Computed values

Compound	Space group	Case	Functional	Remark	Result	observed
ordered SnS0.25Se0.5Te0.25	#12	cell parameters taken from Pb4SSe2Te	RPBE	-	computed band gap 0.0 eV	-
ordered In0.25Al0.75Sb	#160	cell parameters taken from InGa3Sb4	PET-OMat-S (machine-learned potential)	without LO-TO splitting	highest zone-center phonon frequency 314 cm-1	-
CsW2CrO7	#4	-	PBE+U	-	largest spin moment on one atom 3.770 μB	-
Ga3AlN4	Pm	+2.4% uniaxial strain along [010], other dimensions held	vdW-DF-C09	-	mean electron effective mass 0.20 m_e	-
NiSnCl6 (nickel(II) hexachlorostannate(IV))	#146	cell parameters taken from NiSnBr6	rev-vdW-DF2	-	mean distance to the nearest neighbour 2.452 Å; mean distance from the Cl site to its 2 nearest neighbours 2.477 Å	-
SnSiGe2	P3m1	-	DFT (PBEsol)	-	lattice constant a 4.116 Å; lattice constant c 6.794 Å; density 4.864 g/cm³; mean distance to the nearest neighbour 2.475 Å	-
CoPtCu6	P-6m2	-	LAK	doubtful: it includes the strain energy of another functional's geometry	formation energy 0.0 eV/atom	-
Zr2Ti4NbN7	#166	under 12 GPa pressure	DFT (PBE)	-	lattice constant a 3.053 Å; lattice constant c 52.42 Å; density 6.652 g/cm³; mean distance to the nearest neighbour 2.148 Å; shortest distance from Zr to its first shell of neighbours 2.221 Å; longest distance from Zr to its first shell of neighbours 2.231 Å	-
HfNb2Mo3N6	#187	P-6m2 atomic arrangement with 0% mixed pairs	DFT (PBE)	doubtful: it includes the strain energy of another functional's geometry	energy relative to the P3m1 order -7.622 meV/atom	-
Ta2O5 (ditantalum pentoxide)	#139	under 1.5 GPa pressure	DFT (PBE)	-	change in volume -1.051 %	-
zinc-blende indium monophosphide	-	+1% axial strain in the [111] direction	DFT (PBEsol)	-	hole mass (harmonic mean over directions) 0.108 m_e; energy relative to the unstrained cell 0.834 meV/atom; uniaxial stress, positive in tension 1.071 GPa	unstrained InP (F-43m): hole mass 0.6 m_e (300 K)
HgGeS2	-	2D sheet, cell parameters taken from HgGeSe2	r²SCAN+rVV10	doubtful	electron affinity 5.5 eV	-